Task: estimate the MACE-MPA-0 (machine-learned potential) result for Ga1 Na1 O4 V1 in #82.
Answer: lowest optical phonon at the zone centre (negative if imaginary) 122.6 cm⁻¹

Task: estimate the PET-MAD-S 1.6 (machine-learned potential) result for Mo2 Si2 Ti1 Zr1 in #99.
Answer: lowest optical phonon at the zone centre (negative if imaginary) 131.3 cm⁻¹

Task: estimate the GFN1-xTB (tight binding) result for Ge2 Si2 Sn1 in #8.
Answer: lowest optical phonon at the zone centre (negative if imaginary) 43.33 cm⁻¹

Task: estimate the hybrid DFT (HSE06) result for Cs3 Rb1 Te2 in #115 ((001)-plane biaxial strain: -0.75%).
Answer: lowest optical phonon at the zone centre (negative if imaginary) 36.93 cm⁻¹